DFT results

Formula, Space group, Case, Method, Remark, Result
Ba4Nb14O23, Cmmm, -, r²SCAN, -, shear modulus of elasticity 98 GPa; Young's modulus of elasticity 250 GPa
NiAl2 (211), Fm-3m, no spin, r²SCAN, -, surface energy γ 1.48 J m⁻²
La4Pt2Bi, Cmcm, -, "r2SCAN+rVV10, for the best-conducting or the mean polarisation", above a zero of ε1 at 0.35 eV that is too damped to count, lowest plasmon resonance energy (max-conductivity or avg. polarization) 11.98 eV
Sr6BiAl(BO3)6, R-3, -, r²SCAN, -, calculated density 4.68 g/cm³; formation energy with respect to competing phases -11 meV per atom; cohesive energy (E_coh) 6.21 eV atom⁻¹